Simulation summary

## ScAuGe in P63mc
DFT-r2SCAN results
q_Bader(Au): -1.26 e